compound  symmetry  theory  theoretical minimum direct band gap [eV]
Mn4La3BaO10  Cc  HSE  1.72